Calculated properties

We ran HSE06 on r2SCAN geometries on a Ga atom (bonded to 5 O; 3.47 Å from the defect) at interstitial H (charge -1; as H on metal; nearest metals In at 1.8 Å, In at 1.9 Å, Ga at 2.6 Å, Ga at 3.0 Å and Ga at 3.1 Å) in amorphous In-Ga-O with In:Ga = 1:2 (remark: such values missed their lab check; a learned potential made the glass; usually not the lowest form at this charge; includes a lasting rearrangement of the glass) and found that its quadrupole coupling C_Q of ⁷¹Ga is 11.7 MHz.
We ran r2SCAN molecular dynamics on the recoil ejection of SiHCl2 from the surface of HCl-modified H-Si(111) (originally one H on each top Si, 5.2 HCl/nm² added) (kick along the outward normal to the group SiHCl2 as a whole, which has 1 Si-Si bond to the surface and whose Si lies 2.82 Å below the highest atom, 1.15 nm² cell at 0 K, one trajectory after a recoil of 4.954 eV) and found that its largest displacement in the slab (as the SiHCl2 comes clear) is 3.60 Å.
When an O atom (bonded to 1 Ga and 3 Zn; 3.51 Å from the defect) at interstitial H (charge +1; as a hydroxyl; nearest metals Ga at 2.4 Å, Zn at 2.5 Å, Ga at 2.6 Å, Ga at 3.0 Å and Ga at 3.1 Å) in amorphous Ga-Zn-O with Ga:Zn = 2:1 is calculated with r2SCAN (remark: not checked against measurements; a learned potential made the glass; without the cell's charged background, about 0.2 eV higher per unit of positive charge; with the core hole its sign may differ), the initial-state O 1s binding-energy shift (relative to its element's mean in the defect-free film) is 0.56 eV and the initial-state O 1s binding-energy shift (relative to the same atom without the defect) is 0.15 eV.
We ran DLPNO-CCSD(T)/CBS//B3LYP-D4 plus ωB97M-V/SMD solvation on Si–Si bond scission in SiH2(OH)-SiH3 (Si cluster model) by aqueous F⁻ in the presence of NH4⁺ (3 further explicit waters, etchant at 1 mol/L, its parts already together, associative path) (remark: this method missed its lab check; in ωB97M-V/SMD it lies below a neighboring minimum, so is no barrier from that side) and found that its Gibbs energy of the third transition state relative to the separated reactants (H transfer, 25 °C) is 47.8 kJ/mol.
We ran LAK on r2SCAN geometries on an O atom (bonded to 1 In and 2 Ga at 1.83 to 2.34 Å) in amorphous In-Ga-O with In:Ga = 1:5 (defect-free, quenched sample 3) (remark: such values missed their lab check; a learned potential made the glass) and found that its quadrupole coupling C_Q of ¹⁷O is 5.35 MHz.
When a surface Al atom (bonded to 3 N, and to N of the adsorbate; level with the adsorbate-free surface's top heavy atom; one of 2 alike) beside reacted HfCp(NMe2)3 (split into C9H17HfN2 (on Al and N) and C2H6N (on Al)) on clean AlN(10-10) slab (coverage 0.59 per nm²) is calculated with HSE06 ΔSCF on r2SCAN+rVV10 geometries (remark: its lab check passed, but had no case like this; other products may be lower), the core-level Al 2p3/2 binding-energy shift (relative to the substrate's own line) is 0.64 eV.
When a tantalum–nitrogen defect pair (Ta_Hf–N_i) in baddeleyite-type HfO2 (charge +1, spin 1/2, about C1 symmetry, nucleus: O with 3 Hf at 2.05 to 2.08 Å, 3.16 Å from the atom with the most spin) is calculated with PBEsol on HSE06 geometries (remark: this charge is never the stable one), the isotropic ¹⁷O hyperfine coupling a is -10.0 MHz, the axial ¹⁷O hyperfine coupling b (A∥ = a + 2b) is -8.35 MHz, the quadrupole coupling eQVzz/h of ¹⁷O is -0.88 MHz and the net spin on the atom (in its Voronoi cell) is 0.050 electrons.
We ran HSE06 on r2SCAN geometries on Au_i in a-SiCN:H ([H] = 39 at.%) (mean over cells' lowest sites) (remark: not checked against measurements; the glass is a bond-switching model) and found that its transition level above valence band (+1/-1) is 1.99 eV.
When an O atom (bonded to 1 Ga and 2 Zn at 1.81 to 1.98 Å) in amorphous In-Ga-Zn-O (In:Ga:Zn = 1:3:6) (defect-free, quenched sample 6) is calculated with r2SCAN with semicore states (remark: such values missed their lab check; a learned potential made the glass), the quadrupole coupling C_Q of ¹⁷O is 4.22 MHz.
We ran ωB97M-V//r2SCAN+rVV10 on the etch reaction ZnF2(s) + Hdmae(g) → ZnF(dmae)(g) + HF(g) (dmae = 2-dimethylaminoethoxide) of bulk ZnF2 in P42/mnm (remark: only r2SCAN+rVV10 has a lab check's verdict) and found that its overall reaction energy per atom removed is 2.43 eV.
We ran B3LYP-D4/C-PCM on the third transition state in the aqueous cleavage of the Si-N bond of Si(NH2)2(OH)-N(SiH3)2 (a cluster model of silicon nitride) by two HF (3 further explicit waters, etchant at 1 mol/L, its parts already together, associative path; at this point: Si-F forms) and found that its Si-N distance (bond to the leaving group) is 1.746 Å, its magnitude of the imaginary frequency is 88 cm-1, its Si-F distance (forming bond) is 2.652 Å and its angle between the forming bond and the bond to the leaving group is 172 degrees.
We ran r2SCAN on HSE06 geometries on W on Hf's site next to a vacancy of O in HfZrO4 in Pc (polar orthorhombic phase, Hf and Zr in alternate (001) planes, charge +1, spin 1/2, on the O site with 2 Hf and 2 Zr at a mean 2.19 Å, about C1 symmetry, nucleus: O with 1 W at 2.14 Å, 2 Zr at 2.16 to 2.23 Å, 1 Hf at 2.17 Å and 1 O at 2.45 Å, 2.14 Å from the atom with the most spin) and found that its quadrupole coupling eQVzz/h of ¹⁷O is -3.21 MHz and its net spin on the atom (in its Voronoi cell) is 0.036 electrons.